{"compound": "alpha-Al2O3", "space_group": "R-3c", "system": "interstitial Ta, charge 0, spin 1/2, about C1 symmetry, nucleus: Al with 6 O at 1.83 to 2.05 Å, 2.96 Å from the atom with the most spin", "method": "PBEsol on HSE06 geometries", "remark": "the isotropic part lacks core polarization", "isotropic ²⁷Al hyperfine coupling a [MHz]": 25.1, "axial ²⁷Al hyperfine coupling b (A∥ = a + 2b) [MHz]": 0.60}
{"compound": "wurtzite aluminium nitride", "system": "nitrogen-site oxygen paired with aluminum-site zinc (ON–ZnAl), charge +1, spin 1/2, about Cs symmetry, nucleus: Al with 4 N at 1.87 to 1.91 Å, 1.91 Å from the atom with the most spin, mean of 2 alike", "method": "DD-PBE0 on HSE06 geometries", "remark": "the isotropic part lacks core polarization", "isotropic ²⁷Al hyperfine coupling a [MHz]": -21.7, "axial ²⁷Al hyperfine coupling b (A∥ = a + 2b) [MHz]": 0.82}